Q: What does r2SCAN+U give for CoTlFr2F6 (space group Immm)?
A: The electrons per atom (filled shells, F 2p) is 5.7 and the band centre from the valence band top (filled shells, F 2p) is -2.72 eV.

Task: estimate the r²SCAN result for In6ScEu (space group P4/mmm).
Answer: electrons per atom (filled shells, In 5s) 1.1, band centre from the Fermi level (filled shells, In 5s) -5.46 eV, electrons per atom (filled shells, In 5p) 1.9 and band centre from the Fermi level (filled shells, In 5p) -3.11 eV

Task: estimate the r²SCAN result for In3IrNb12 (space group Pmmm).
Answer: electrons per atom (filled shells, In 5p) 2.3 and band centre from the Fermi level (filled shells, In 5p) -2.67 eV

Task: estimate the r²SCAN result for Ag2RbPO4 (space group I-42m).
Answer: electrons per atom (filled shells, Rb 4p) 6.0, band centre from the valence band top (filled shells, Rb 4p) -10.06 eV, electrons per atom (filled shells, Ag 4d) 9.9, band centre from the valence band top (filled shells, Ag 4d) -2.16 eV, electrons per atom (filled shells, P 3p) 1.1 and band centre from the valence band top (filled shells, P 3p) -6.01 eV

Q: What does r2SCAN+rVV10 give for Ag2PTeSe4 (space group P1)?
A: The electrons per atom (filled shells, Ag 4d) is 9.8, the band centre from the Fermi level (filled shells, Ag 4d) is -3.82 eV, the electrons per atom (filled shells, P 3p) is 3.0, the electrons per atom (filled shells, Te 5s) is 1.9, the band centre from the Fermi level (filled shells, Te 5s) is -11.85 eV and the electrons per atom (filled shells, Te 5p) is 3.6.

Task: estimate the r²SCAN result for GaAu6Sr2 (space group Fm-3m).
Answer: electrons per atom (filled shells, Au 5d) 9.8, band centre from the Fermi level (filled shells, Au 5d) -4.55 eV, electrons per atom (filled shells, Ga 4s) 1.4, band centre from the Fermi level (filled shells, Ga 4s) -7.28 eV, electrons per atom (filled shells, Ga 4p) 2.7 and band centre from the Fermi level (filled shells, Ga 4p) -3.52 eV

Task: estimate the r²SCAN result for SnPd8Si2 (space group C2/m).
Answer: electrons per atom (filled shells, Si 3p) 2.6 and band centre from the Fermi level (filled shells, Si 3p) -4.69 eV

Task: estimate the r2SCAN+rVV10 result for ordered W0.5Mo0.5Se2 (space group Cmm2).
Answer: electrons per atom (filled shells, W 5d) 5.0, band centre from the valence band top (filled shells, W 5d) -3.18 eV, electrons per atom (filled shells, Mo 4d) 5.3, band centre from the valence band top (filled shells, Mo 4d) -2.95 eV, electrons per atom (filled shells, Se 4p) 4.2 and band centre from the valence band top (filled shells, Se 4p) -3.60 eV

Task: estimate the r2SCAN+U result for Ag2Ni2RhO6 (space group C2/m).
Answer: electrons per atom (filled shells, Ag 4d) 9.7, band centre from the Fermi level (filled shells, Ag 4d) -3.36 eV, electrons per atom (filled shells, Ni 3d) 8.1, band centre from the Fermi level (filled shells, Ni 3d) -3.60 eV, electrons per atom (filled shells, Rh 4d) 7.0 and band centre from the Fermi level (filled shells, Rh 4d) -3.19 eV

Q: What does r²SCAN give for Ag7Pt4 (space group Cm)?
A: The electrons per atom (filled shells, Pt 5d) is 9.2, the band centre from the Fermi level (filled shells, Pt 5d) is -2.54 eV, the electrons per atom (filled shells, Ag 4d) is 9.8 and the band centre from the Fermi level (filled shells, Ag 4d) is -4.53 eV.

Task: estimate the r2SCAN+U result for ZnV3P4O14 (space group P21/c).
Answer: electrons per atom (filled shells, O 2p) 4.9 and band centre from the valence band top (filled shells, O 2p) -5.94 eV

Q: What does r²SCAN give for Y6TeO12 (space group R-3)?
A: The electrons per atom (filled shells, Y 4d) is 1.2, the band centre from the valence band top (filled shells, Y 4d) is -2.16 eV, the electrons per atom (filled shells, Te 5s) is 0.7, the band centre from the valence band top (filled shells, Te 5s) is -9.11 eV, the electrons per atom (filled shells, Te 5p) is 1.3 and the band centre from the valence band top (filled shells, Te 5p) is -5.14 eV.

Q: What does r2SCAN+rVV10 give for TiLa3K3S8 (space group R-3m)?
A: The electrons per atom (filled shells, S 3p) is 4.8 and the band centre from the valence band top (filled shells, S 3p) is -1.35 eV.

Q: What does r2SCAN+rVV10 give for C8H28Cu2N12O6S6 (space group P-1)?
A: The electrons per atom (filled shells, Cu 3d) is 9.8, the band centre from the valence band top (filled shells, Cu 3d) is -1.44 eV, the electrons per atom (filled shells, C 2p) is 1.8, the band centre from the valence band top (filled shells, C 2p) is -7.26 eV, the electrons per atom (filled shells, O 2p) is 4.8 and the band centre from the valence band top (filled shells, O 2p) is -5.20 eV.

Q: What does r2SCAN+rVV10 give for AuRhBa2N (space group P4/mmm)?
A: The electrons per atom (filled shells, N 2p) is 4.2 and the band centre from the Fermi level (filled shells, N 2p) is -4.00 eV.

Q: What does r²SCAN give for Ga10Si2O19 (space group Cmc21)?
A: The electrons per atom (filled shells, Ga 4s) is 0.5, the band centre from the valence band top (filled shells, Ga 4s) is -6.17 eV, the electrons per atom (filled shells, Ga 4p) is 0.7, the band centre from the valence band top (filled shells, Ga 4p) is -3.91 eV, the electrons per atom (filled shells, Si 3p) is 0.9 and the band centre from the valence band top (filled shells, Si 3p) is -5.00 eV.

Task: estimate the r2SCAN+U result for CoAgF4 (space group Cmmm).
Answer: electrons per atom (filled shells, Ag 4d) 9.9, band centre from the valence band top (filled shells, Ag 4d) -0.99 eV, electrons per atom (filled shells, Co 3d) 6.7, band centre from the valence band top (filled shells, Co 3d) -5.66 eV, electrons per atom (filled shells, F 2p) 5.7 and band centre from the valence band top (filled shells, F 2p) -4.15 eV

Task: estimate the r2SCAN+rVV10 result for KBiP2Se6 (space group P21).
Answer: electrons per atom (filled shells, K 3p) 6.0, band centre from the valence band top (filled shells, K 3p) -12.88 eV, electrons per atom (filled shells, Bi 6s) 2.0, band centre from the valence band top (filled shells, Bi 6s) -10.23 eV, electrons per atom (filled shells, Bi 6p) 2.2 and electrons per atom (filled shells, P 3p) 3.0

Task: estimate the r²SCAN result for Nb5Ru6Ge (space group Immm).
Answer: electrons per atom (filled shells, Ge 4p) 2.8 and band centre from the Fermi level (filled shells, Ge 4p) -4.50 eV

Q: What does r2SCAN+rVV10 give for C14H12N2S4 (space group P21/c)?
A: The electrons per atom (filled shells, C 2p) is 2.8, the band centre from the valence band top (filled shells, C 2p) is -5.10 eV, the electrons per atom (filled shells, H 1s) is 0.7, the band centre from the valence band top (filled shells, H 1s) is -6.21 eV, the electrons per atom (filled shells, N 2p) is 3.5 and the band centre from the valence band top (filled shells, N 2p) is -3.76 eV.

Q: What does r2SCAN+U give for TiMnBi2O6 (space group R3)?
A: The electrons per atom (filled shells, Ti 3d) is 1.9, the band centre from the valence band top (filled shells, Ti 3d) is -4.07 eV, the electrons per atom (filled shells, O 2p) is 5.0 and the band centre from the valence band top (filled shells, O 2p) is -3.52 eV.

Q: What does r2SCAN+U give for ScCeRbCl6 (space group C2/c)?
A: The electrons per atom (filled shells, Rb 4p) is 6.0, the band centre from the valence band top (filled shells, Rb 4p) is -12.73 eV, the electrons per atom (filled shells, Ce 5d) is 1.2, the band centre from the valence band top (filled shells, Ce 5d) is -5.82 eV, the electrons per atom (filled shells, Ce 4f) is 1.4 and the band centre from the valence band top (filled shells, Ce 4f) is -1.26 eV.

Task: estimate the r²SCAN result for Rh4La3Si4 (space group I-43m).
Answer: electrons per atom (filled shells, La 5d) 2.2, band centre from the Fermi level (filled shells, La 5d) -3.02 eV, electrons per atom (filled shells, La 4f) 0.2, band centre from the Fermi level (filled shells, La 4f) -2.28 eV, electrons per atom (filled shells, Rh 4d) 8.3 and band centre from the Fermi level (filled shells, Rh 4d) -3.39 eV

Task: estimate the r²SCAN result for In3Pd2Zr3 (space group P-62m).
Answer: electrons per atom (filled shells, Zr 4d) 3.0, band centre from the Fermi level (filled shells, Zr 4d) -2.26 eV, electrons per atom (filled shells, Pd 4d) 9.1, band centre from the Fermi level (filled shells, Pd 4d) -4.06 eV, electrons per atom (filled shells, In 5s) 1.1 and band centre from the Fermi level (filled shells, In 5s) -6.00 eV

Q: What does r²SCAN give for ZnSr2BaO4 (space group Cmcm)?
A: The electrons per atom (filled shells, Ba 5p) is 5.9, the band centre from the valence band top (filled shells, Ba 5p) is -11.19 eV, the electrons per atom (filled shells, Zn 3d) is 9.9, the band centre from the valence band top (filled shells, Zn 3d) is -5.00 eV, the electrons per atom (filled shells, O 2p) is 5.4 and the band centre from the valence band top (filled shells, O 2p) is -1.09 eV.

Q: What does r²SCAN give for VAuGa (space group C2/m)?
A: The electrons per atom (filled shells, V 3d) is 4.0, the band centre from the Fermi level (filled shells, V 3d) is -1.67 eV, the electrons per atom (filled shells, Au 5d) is 9.5, the band centre from the Fermi level (filled shells, Au 5d) is -5.50 eV, the electrons per atom (filled shells, Ga 4s) is 1.3 and the band centre from the Fermi level (filled shells, Ga 4s) is -7.04 eV.

Q: What does r2SCAN+rVV10 give for UHgRbCl6 (space group P-31c)?
A: The electrons per atom (filled shells, Rb 4p) is 6.0, the band centre from the valence band top (filled shells, Rb 4p) is -10.58 eV, the electrons per atom (filled shells, Hg 5d) is 10, the band centre from the valence band top (filled shells, Hg 5d) is -4.22 eV, the electrons per atom (filled shells, U 6d) is 2.4 and the electrons per atom (filled shells, U 5f) is 2.7.

Q: What does r²SCAN give for V4CN (space group P21/c)?
A: The electrons per atom (filled shells, V 3d) is 3.8, the band centre from the Fermi level (filled shells, V 3d) is -2.32 eV, the electrons per atom (filled shells, C 2p) is 3.4, the band centre from the Fermi level (filled shells, C 2p) is -4.57 eV, the electrons per atom (filled shells, N 2p) is 4.1 and the band centre from the Fermi level (filled shells, N 2p) is -6.30 eV.

Q: What does r²SCAN give for AlFe4Ti3 (space group P4/mmm)?
A: The electrons per atom (filled shells, Ti 3d) is 2.9, the band centre from the Fermi level (filled shells, Ti 3d) is -1.96 eV, the electrons per atom (filled shells, Fe 3d) is 7.0, the band centre from the Fermi level (filled shells, Fe 3d) is -1.43 eV, the electrons per atom (filled shells, Al 3p) is 2.4 and the band centre from the Fermi level (filled shells, Al 3p) is -3.35 eV.

Task: estimate the r²SCAN result for aluminum orthoarsenate (AlAsO4) (space group I-4).
Answer: electrons per atom (filled shells, O 2p) 5.1 and band centre from the valence band top (filled shells, O 2p) -1.77 eV

Task: estimate the r²SCAN result for NiCo3As12 (space group R-3).
Answer: electrons per atom (filled shells, As 4p) 3.4 and band centre from the Fermi level (filled shells, As 4p) -4.28 eV

Q: What does r²SCAN give for SnNi8Fe2 (space group C2/m)?
A: The electrons per atom (filled shells, Sn 5p) is 3.2 and the band centre from the Fermi level (filled shells, Sn 5p) is -4.62 eV.